Compound  System  Functional  Remark  Core-level Al 2p3/2 binding-energy shift (relative to the substrate's own line) [eV]
bare α-Al2O3(0001)  surface Al atom (bonded to 3 O, and to F of the adsorbate; 0.5 Å above the adsorbate-free surface's top heavy atom) beside reacted HF (split into F (on Al) and H (on O)), coverage 0.73 per nm²  HSE06 ΔSCF on r2SCAN+rVV10 geometries  its lab check passed, but had no case like this; other products may be lower  -0.04